We ran r2SCAN on the (100) surface of Al₄CaO₇ (C2/c) and found that its E_surf is 0.93 J/m².
We ran r2SCAN on the (010) surface of Ge5Si11 (P1) (remark: may be polar) and found that its E_surf is 1.49 J/m².
When the (111̄) surface of RbHSeO₃ (P1̄) is calculated with r2SCAN, the E_surf is 0.17 J/m².
We ran r2SCAN on the (111) surface of Th6Mn23-type Co₂₃Hf₆ and found that its E_surf is 2.58 J/m².
When the (100) surface of Ga₃Mn (P4₂/mnm) is calculated with r2SCAN, the E_surf is 1.11 J/m².
We ran r2SCAN on the (131) surface of CaSr₅O₆ (C2/m) and found that its E_surf is 0.63 J/m².
When the (210) surface of MoRhP (Pnma) is calculated with r2SCAN, the E_surf is 1.92 J/m².
When the (111) surface of ReTi₂B₂ (P4/mbm) is calculated with r2SCAN, the E_surf is 3.58 J/m².
When the (112) surface of C₄N₄Te (P2₁2₁2₁) is calculated with r2SCAN+rVV10, the E_surf is 0.22 J/m².
We ran r2SCAN on the (001) surface of Nb₁₄TaHf (Cmmm) and found that its E_surf is 2.20 J/m².
When the (110) surface of Pb₇Ca (Fm3̄m) is calculated with r2SCAN, the E_surf is 0.40 J/m².
When the (110) surface of Hf2N (P42/mnm) is calculated with r2SCAN, the E_surf is 2.39 J/m².
We ran r2SCAN+rVV10 on the (011) surface of AlCuTeSe (I2₁2₁2₁) and found that its E_surf is 0.51 J/m².
When the (101̄3) surface of Al₂Fe₃Ge (P6₃/mmc) is calculated with r2SCAN, the E_surf is 1.70 J/m².
When the (0001) surface of Rb6Au2Se (R-3m) is calculated with r2SCAN+rVV10, the E_surf is 0.14 J/m².
We ran r2SCAN on the (100) surface of ZnMo₆Si (Pm3̄) and found that its E_surf is 2.93 J/m².